formula & case & method & remark & energy of the transition state less that on the clean surface, both relative to the gas [eV] \\
\hline
the reaction Ru(cymene)(chd)* → Ru(cymene)* + chd* on Ru(0001) precovered with 5.7 NH per nm² & 1.59 nm² cell, chd: 1,3-cyclohexadiene, cymene: p-cymene & rev-vdW-DF2 & this method missed its lab check on clean surfaces' barriers; the barrier may be too high, as the path starts above the reactants' lowest state; the clean surface's value is doubtful; it binds differently on the clean surface & 2.01 \\
bond scission in Al(CH3)3* to give Al(CH3)2* and CH3* on Mo(321) with a pre-existing (CH3)3CN adlayer of density 3.0 nm⁻² & 1.67 nm² surface supercell & optB88-vdW//rev-vdW-DF2 & the same calculation in rev-vdW-DF2 missed its lab check on clean surfaces' barriers; the layer has a lower arrangement that the search missed; the layer rearranges into a higher form than its reference, and a lower one may exist; the search may have missed a lower arrangement of the layer; the clean surface's cell may differ in width; the clean surface's value is doubtful & 1.41 \\